formula & space group & system & functional & DOS within ~0.4 eV of EF [states/eV per atom] \\
\hline
Pd3In2PCl & R3m & N substituting for P, 1 in 4 & DFT-PBEsol & 0.404 \\